| crystal | symmetry | method | result |
|---|---|---|---|
| Nd2ScSi2 | No. 127 | r2SCAN meta-GGA | number of 5d electrons per neodymium atom in filled states 2.3; normalized first moment of the occupied Nd 5d projected density of states about E_F -1.89 eV; number of 3d electrons per scandium atom in filled states 1.6; normalized first moment of the occupied Sc 3d projected density of states about E_F -1.35 eV; number of 3p electrons per silicon atom in filled states 3.1; normalized first moment of the occupied Si 3p projected density of states about E_F -2.29 eV |
| C8H12FeN2O4S | No. 26 | r2SCAN+rVV10 | number of 2p electrons per nitrogen atom in filled states 3.9; occupied N 2p band centre relative to the VBM -7.13 eV; number of 1s electrons per hydrogen atom in filled states 0.6; occupied H 1s band centre relative to the VBM -7.35 eV; number of 3d electrons per iron atom in filled states 6.2; occupied Fe 3d band centre relative to the VBM -2.98 eV |
| CaAg5Zn7 | Imm2 | r2SCAN meta-GGA | number of 4d electrons per silver atom in filled states 9.9; normalized first moment of the occupied Ag 4d projected density of states about E_F -5.32 eV; number of 3d electrons per zinc atom in filled states 10; normalized first moment of the occupied Zn 3d projected density of states about E_F -7.57 eV |
| Rb2LiRhCl6 | P-3m1 | r2SCAN+rVV10 | number of 4p electrons per rubidium atom in filled states 6.0; occupied Rb 4p band centre relative to the VBM -9.45 eV; number of 4d electrons per rhodium atom in filled states 7.6; occupied Rh 4d band centre relative to the VBM -2.06 eV; number of 3p electrons per chlorine atom in filled states 5.5; occupied Cl 3p band centre relative to the VBM -2.46 eV |
| RaSrHfSnO6 | F-43m | r2SCAN meta-GGA | number of 2p electrons per oxygen atom in filled states 5.1; occupied O 2p band centre relative to the VBM -1.73 eV |
| C16H14Br2N2O2 | P21/c | r2SCAN+rVV10 | number of 2p electrons per carbon atom in filled states 2.7; occupied C 2p band centre relative to the VBM -4.96 eV; number of 1s electrons per hydrogen atom in filled states 0.7; occupied H 1s band centre relative to the VBM -5.92 eV; number of 2p electrons per oxygen atom in filled states 4.7; occupied O 2p band centre relative to the VBM -3.34 eV |
| ScNiGe | No. 62 | r2SCAN meta-GGA | number of 4p electrons per germanium atom in filled states 3.4; normalized first moment of the occupied Ge 4p projected density of states about E_F -3.23 eV |
| Sc2AlCrO6 | R3 | r2SCAN+U | number of 2p electrons per oxygen atom in filled states 5.0; occupied O 2p band centre relative to the VBM -3.08 eV |